AgRbCsAsCl6 (F-43m, No. 216) / GGA-PBEsol / E_form: -1.2 eV atom⁻¹
Fe3RuSi4 (R3, No. 146) / GGA-PBE / volume per atom: 12 Å³ per atom